Calculated properties

When an O atom (neighbours Ga at 1.87 Å (which has 4 O), Zn at 1.90 Å (4 O), In at 2.10 Å (5 O)) in InGaZnO4 in the amorphous phase (defect-free, melt-quenched sample 2, broadened by 1 eV, energy scale aligned to the experimental peak of ZnO) is calculated with r2SCAN with half a core hole (remark: not checked against measurements; a learned potential made the glass), the X-ray absorption cross-section σ at O K-edge peak 1 of 2 is 0.91 Mb and the σ_peak (O K-edge, 2nd of 2 peaks) is 1.16 Mb.